First-principles data

formula & space group & theory & remark & result \\
\hline
C₁₂H₈CdCl₂N₂ & C2/c, no. 15 & r2SCAN+rVV10 & elastically unstable & elastic constant (C44) 3.9 GPa; elastic constant (C55) 11.5 GPa; elastic constant (C66) -0.2 GPa; elastic constant (C15) 4.1 GPa; elastic constant (C25) 2.3 GPa; elastic constant (C35) 2.7 GPa \\
C14H11ClF3N & P-1 & r2SCAN+rVV10 & - & elastic constant (C11) 22.9 GPa; elastic constant (C12) 13.9 GPa; elastic constant (C13) 14.5 GPa; elastic constant (C22) 17.9 GPa; elastic constant (C23) 12.4 GPa; elastic constant (C33) 17.7 GPa \\
scandium orthotantalate (ScTaO₄) & P2₁/c, no. 14 & r2SCAN meta-GGA & - & elastic constant (C46) -51.7 GPa \\
TbNi(SO₄)(OH)₃ & Pnma, no. 62 & r2SCAN+U & - & elastic constant (C44) 37.0 GPa; elastic constant (C55) 46.6 GPa; elastic constant (C66) 48.6 GPa \\
Y₆ON₅ & C2/m, no. 12 & r2SCAN meta-GGA & - & elastic constant (C11) 334 GPa; elastic constant (C12) 85.6 GPa; elastic constant (C13) 86.9 GPa; elastic constant (C22) 335 GPa; elastic constant (C23) 87.4 GPa; elastic constant (C33) 333 GPa \\
Ag5F8 & C2/m & r2SCAN meta-GGA & - & elastic constant (C46) -0.9 GPa \\
Ni₂CrTe₃ & P2₁/m, no. 11 & r2SCAN+rVV10 & - & elastic constant (C11) 42.8 GPa; elastic constant (C12) 21.6 GPa; elastic constant (C13) 21.5 GPa; elastic constant (C22) 86.1 GPa; elastic constant (C23) 20.3 GPa; elastic constant (C33) 74.8 GPa \\
ZrPd₆Zn₅ & Cmmm, no. 65 & r2SCAN meta-GGA & - & elastic constant (C44) 78.6 GPa; elastic constant (C55) 62.6 GPa; elastic constant (C66) 79.4 GPa \\